DFT results

At the scalar-relativistic r²SCAN level, an isolated pair of neutral Mg and Ga atoms (lowest electronic state found, spin-unrestricted) (remark: spin-contaminated, so the true ground state's may differ) shows a number of unpaired electrons (n_α − n_β) at r = 0.7 Å of 1. According to scalar-relativistic r²SCAN, an isolated neutral F–Pt atom pair (lowest-energy spin-unrestricted solution found) has a number of unpaired electrons (n_α − n_β) at r = 0.25 Å of 1, a number of unpaired electrons (n_α − n_β) at r = 0.3 Å of 1, a number of unpaired electrons (n_α − n_β) at r = 0.35 Å of 1, a number of unpaired electrons (n_α − n_β) at r = 0.4 Å of 1, a number of unpaired electrons (n_α − n_β) at r = 0.45 Å of 1 and a number of unpaired electrons (n_α − n_β) at r = 0.5 Å of 1. According to scalar-relativistic r²SCAN, an isolated neutral Na–Rh atom pair (lowest-energy spin-unrestricted solution found) has a number of unpaired electrons (n_α − n_β) at r = 1.3 Å of 0.00, a number of unpaired electrons (n_α − n_β) at r = 1.4 Å of 0.00, a number of unpaired electrons (n_α − n_β) at r = 1.5 Å of 0.00, a number of unpaired electrons (n_α − n_β) at r = 1.8 Å of 2, a number of unpaired electrons (n_α − n_β) at r = 2 Å of 2 and a number of unpaired electrons (n_α − n_β) at r = 2.2 Å of 2. At the scalar-relativistic PBE0 level, an isolated pair of neutral Sc and Sn atoms (lowest electronic state found, spin-unrestricted) (remark: unlike r2SCAN's) shows a number of unpaired electrons (n_α − n_β) at r = 2.4 Å of 3. At the scalar-relativistic r²SCAN level, an isolated neutral K–Y atom pair (lowest-energy spin-unrestricted solution found) shows a number of unpaired electrons (n_α − n_β) at r = 0.25 Å of 2, a number of unpaired electrons (n_α − n_β) at r = 0.3 Å of 2, a number of unpaired electrons (n_α − n_β) at r = 0.35 Å of 2, a number of unpaired electrons (n_α − n_β) at r = 0.4 Å of 0.00, a number of unpaired electrons (n_α − n_β) at r = 0.45 Å of 0.00 and a number of unpaired electrons (n_α − n_β) at r = 0.5 Å of 0.00. At the scalar-relativistic r²SCAN level, an isolated neutral V–Y atom pair (lowest-energy spin-unrestricted solution found) (remark: spin-contaminated, so the true ground state's may differ) shows a number of unpaired electrons (n_α − n_β) at r = 2.2 Å of 4. At the scalar-relativistic MP2 level, an isolated pair of neutral Cr and Se atoms (lowest electronic state found, spin-unrestricted) (remark: unlike r2SCAN's) shows a number of unpaired electrons (n_α − n_β) at r = 0.7 Å of 0.00, a number of unpaired electrons (n_α − n_β) at r = 1 Å of 0.00, a number of unpaired electrons (n_α − n_β) at r = 1.5 Å of 2 and a number of unpaired electrons (n_α − n_β) at r = 1.6 Å of 2. According to scalar-relativistic r²SCAN, an isolated pair of neutral Rh and Hf atoms (lowest electronic state found, spin-unrestricted) has a number of unpaired electrons (n_α − n_β) at r = 1.6 Å of 1, a number of unpaired electrons (n_α − n_β) at r = 1.8 Å of 1 and a number of unpaired electrons (n_α − n_β) at r = 2 Å of 1.